Simulation summary

Task: estimate the LDA result for Nb₃Rh in Pm-3n.
Answer: formation energy per atom -0.28 eV/atom

Task: estimate the PET-OMAD-S+D3(BJ) (machine-learned potential) result for ordered Sr₂PCl₀.₅Br₀.₅ in P2/m.
Answer: formation energy per atom -1.76 eV/atom

Task: estimate the mBJ result for BaCCsFO₃ in P-6m2 (remark: doubtful).
Answer: orientationally averaged effective hole mass (harmonic average) 6.748 m_e

Q: What does optB86b-vdW give for AlNb₈ in Fmmm?
A: The N(E) within ~0.2 eV of E_F is 1.007 states/eV per atom.

Task: estimate the LDA result for AgAu₂Sb₂Sn in P-4m2 (remark: doubtful: it includes the strain energy of another functional's geometry).
Answer: formation energy per atom 0.09 eV/atom

Task: estimate the PET-OMat-S (machine-learned potential) result for La2Ru4Si3GeN2 in Amm2 (remark: doubtful: the cell and its end members may not have kept one structure).
Answer: ΔH_mix relative to LaRu₂Si₂N (I4/mmm) and LaRu₂Ge₂N (I4/mmm) 2.627 meV/atom

Task: estimate the PET-MAD-S 1.6 (machine-learned potential) result for O₂TeY₂ in I4/mmm (under 2.5 GPa).
Answer: mean phonon thermal conductivity κ_ph at a temperature of 300 K 14.26 W/m·K, basal-plane (⊥ c) lattice thermal conductivity at room temperature 17.44 W/m·K, lattice thermal conductivity κ_L along c at room temperature 7.891 W/m·K and Tr(κ_L)/3 at room temperature with zero isotopic mass variance 14.67 W/m·K

Task: estimate the HISS result for BeLi₂SiTe₄ in I-4 (under 6 GPa).
Answer: volume 23.8 Å^3/atom